Simulation summary

Task: estimate the r²SCAN+rVV10 result for the band of the bend of CH bonded to two C and Hf (mixed with the C-C stretch of CH bonded to two C and Hf; the highest in wavenumber of 6 such; 2 modes per cell) at the reacting site after the step O-H* + (O)2Hf(C5H5)(NMe2)* → (O)3Hf(C5H5)* + HNMe2 (earlier: HfCp(NMe2)3 binds at O-H and loses NMe2 as HNMe2, then the grafted group loses NMe2 as HNMe2 to another O-H) on amorphous SiO2 with 4.1 OH per nm² (1.5 nm² cell) (remark: such values missed their lab check in r2SCAN+rVV10; one small patch, and a learned potential made the glass; the product may have lower forms).
Answer: intensity-weighted average harmonic wavenumber 1465 cm-1 and harmonic wavenumber after deuteration (H → D) 1351 cm-1

Q: What does rev-vdW-DF2 give for the band of the bend of OH bonded to Ga and Hf (mixed with the rock of CH3 bonded to C; the higher in wavenumber of 2 such; one mode per cell) at the reacting site after the step O-H* + GaEt3 → O-GaEt2* + C2H6 on hydroxylated monoclinic HfO₂(-111) slab carrying 2.3 bridging and 2.3 terminal OH groups per square nanometer (A_cell = 1.3 nm²) (remark: such values missed their lab check in r2SCAN+rVV10; the product may have lower forms)?
A: The harmonic vibrational wavenumber ν̃ is 928 cm-1.

Q: What does rev-vdW-DF2 give for the band of the Ge-N stretch of NH2 bonded to Ge (mixed with the wag of NH2 bonded to Ge; one mode per cell) at the reacting site after the step NH3(g) → NH2* + H* (at the two atoms of one dimer (bare Ge and bare Ge)) on otherwise H-terminated Si(001)-2×1 (A_cell = 2.4 nm²) (remark: the product may have lower forms)?
A: The harmonic vibrational wavenumber ν̃ is 646 cm-1.

Task: estimate the rev-vdW-DF2 result for the band of the Si-H stretch of SiH bonded to three Ru (one mode per cell) at the reacting site after the step SiH3* → SiH2* + H* (earlier: SiH4 dissociates at its bond to H) on bare ruthenium (0001) substrate (A_cell = 1.0 nm²) (remark: such values missed their lab check in r2SCAN+rVV10; other bonds also changed, which the equation doesn't show; the product may have lower forms).
Answer: harmonic vibrational wavenumber ν̃ 2088 cm-1